TaWRh6 (P4/mmm) was studied in PET-OMat-S (machine-learned potential), where its energy of formation equals -0.43 eV/atom. Within PBE, YbZnS2 (R-3m) (at 8 GPa) is found to have a mean electron mass of 0.32 m_e. Within PBE, GaAlO3 (gallium aluminum oxide) (R32) (+2.4% uniaxial deformation along [0001]) is found to have an energy relative to the unstrained cell of 5.375 meV/atom and a uniaxial stress, positive in tension of 7.921 GPa. ZrWC2 (zirconium tungsten carbide) (Pmm2) (-3% uniaxial deformation along [001]) was studied in MACE-MPA-0 (machine-learned potential), where its volume equals 11.5 Å³/atom.